DFT results

formula & case & functional & remark & result \\
\hline
Ti replacing Ru at the Σ9 (221) symmetric tilt boundary about [1-10] in CsCl-type RuAl & solute swapped for a Ru atom 2.9 Å from the plane of the boundary, one per 0.80 nm² of boundary area & DFT (r2SCAN) & not checked against measurements & energy change on moving the solute from a substitutional site in bulk RuAl to the segregation site -0.94 eV \\
Ti_Ru at the RuAl(110)/α-quartz SiO$_{2}$(0001) coincidence interface with O-terminated SiO$_{2}$ & one solute per 1.26 nm² of interface, lattice-matched at 10:6 surface cells with a 0° twist, mismatch strain of 1.1% and -1% taken up by SiO$_{2}$ & DFT (PBEsol) & not checked against measurements; an idealized interface, with no sites tried inside the SiO2; the partner has distorted; the interface was relaxed in a higher electronic state & min E$_{seg}$ vs. substitutional solute in bulk RuAl (E$_{seg}$ < 0: segregation favored) -2.26 eV \\
Mn-for-Al substitution at the CSL interface of RuAl(110) and TiN(111) (N-terminated) & one solute per 1.64 nm² of interface, lattice-matched at 13:21 surface cells with a 11.3° twist, mismatch strain of 1.7% and -1.2% taken up by TiN & DFT (PBEsol) & not checked against measurements; an idealized interface, with no sites tried inside the TiN & min E$_{seg}$ vs. substitutional solute in bulk RuAl (E$_{seg}$ < 0: segregation favored) 0.04 eV \\